Compound	Case	Method	Remark	Result
clean germanium (001) surface with a 2×1 reconstruction	reaction SiH2Cl2(g) → SiHCl2* + H* (dissociative adsorption; SiHCl2 goes to the B atom and H to the Ge atom) at the two atoms of one dimer (bare Ge and bare B), surface cell area 2.56 nm²	transition-state theory on RPBE//r2SCAN+rVV10	r2SCAN+rVV10 missed its lab check on barriers; a higher saddle may lie on the way; one fragment hasn't reached its own site; the saddle covers only a later part of the step	log₁₀ of the rate of crossing the barrier from the gas, per free site, in s⁻¹, at p = 1 Torr and T = 300 °C -2.3; log₁₀ of the rate of crossing the barrier from the gas, per free site, in s⁻¹, at p = 1 Torr and T = 400 °C -1.7; log₁₀ of the rate of crossing the barrier from the gas, per free site, in s⁻¹, at p = 1 Torr and T = 500 °C -1.3
Cl interstitial in an a-HfO2/a-SiO2 stack sandwiched between TiN(001) electrodes, with an excess of 1.7 O atoms per nm²	2.3 Å from the electrode's outer plane at interface 1 (with the amorphous HfO2), 8.6×10¹³ per cm²	PBEsol	one site in one model; the defect moves or rebonds away from this site; includes a wider rearrangement of the stack; only its sign was checked against measurements	electron barrier shift (positive for an increase in effective work function) 0.45 eV